First-principles data

When TaVW6 (Cmmm) is calculated with PET-OMat-S (machine-learned potential), the bulk modulus B_0 is 268 GPa.
We ran GGA-PBEsol on Rb3RhH6 (Fm-3m) and found that its bulk modulus B_0 is 25 GPa.